DFT results

reaction GeHBr(g) + e⁻ → GeBr⁺(g) + H⁻(g) + e⁻
functional: ωB97M-V//ωB97X-D3(BJ)
remark: not checked against measurements
minimum energy thermochemically required for the reaction at 0 K: 9.24 eV